First-principles data

orthorhombic Zr3Rh4Si4 in Immm by r2SCAN -> formation energy -1.10 eV/atom
cubic NaB6 in Pm-3m by r2SCAN -> formation energy -0.06 eV/atom